DFT (PBEsol) run on Co8 W1 [I4/mmm, no. 139], (001) face, slab thickness = 3.5 Å finished: work function = 4.75 eV
DFT (PBEsol) run on Mg2 S1 Te6 Zn5 [R3m, no. 160], neutral Mg vacancy (next to 1 S and 3 Te), 42-atom simulation cell, with respect to the elemental phases finished: formation energy = 3.36 eV